First-principles data

Q: What does PET-OMAD-S (machine-learned potential) give for Al5 Ga3 in No. 12 (remark: doubtful)?
A: The atomic volume is 16.5 Å³ per atom.